Computed values

At the RPBE level, the (001) surface of HfTi2N3 (Immm, #71) (13.9 Å slab) shows a calculated bandgap of 0.00 eV.

According to LAK, ordered Sn0.5Ge0.25Si0.25 (P-4m2, #115) has a bulk elastic modulus of 54 GPa.

At the MACE-MPA-0 (machine-learned potential) level, Cs2KScH6 (Fm-3m, #225) shows a ΔEf of -0.36 eV/atom.

At the LDA level, a neutral Co vacancy (V_{Co}) in Fe4Co3Pd (Im-3m, #229) (32-atom supercell) shows an average outward relaxation of the first-neighbor shell around the defect of -0.127 Å and a maximum displacement of a host atom from its unrelaxed position of 0.127 Å.

At the PET-MAD-S 1.6+D3(BJ) (machine-learned potential) level, a nanosheet of Zr3ClF5 shows a maximum zone-centre phonon frequency ω_max of the modelled cell of 498.3 cm-1.

According to PBE, the (001) surface of PtSn4 (Ccce, #68) (9.6 Å slab) (remark: doubtful: it includes the strain energy of another functional's geometry) has a specific surface energy of 0.59 J m-2.

At the PET-OMat-S (machine-learned potential) level, WGeSi (I4mm, #107) shows a GH of 138.1 GPa, an E_VRH of 332.9 GPa, an elastic constant C11 of 325.9 GPa, an elastic constant C12 of 136.8 GPa, an elastic constant C13 of 91.96 GPa and an elastic constant C33 of 404.0 GPa.

According to PBE, NbWS4 (Pmma, #51) (remark: doubtful: it includes the strain energy of another functional's geometry) has a ΔEf of -0.92 eV/atom.

According to HSE06@PBE, Ga2SeS (P3m1) has a calculated minimum direct band gap of 1.936 eV.

At the PBEsol level, the (10-10) surface of ordered Si0.5Ge0.5 (P63mc, #186) (hydrogen-terminated film, 10.2 Å thick) shows an electron affinity of 3.76 eV.

According to r2SCAN, the (110) surface of rocksalt rubidium bromide (Fm-3m, #225) (12.4 Å slab) has an average nearest-neighbor distance of 3.400 Å, a film thickness t from the outermost nuclear positions of 9.687 Å and a minimum interatomic distance of 3.374 Å.

According to PET-OMat-S (machine-learned potential), Nb substituting for Hf (4-fold site) in Hf3Ge2 (P4/mbm) (1 in 18) has a substitution energy of 0.06 eV.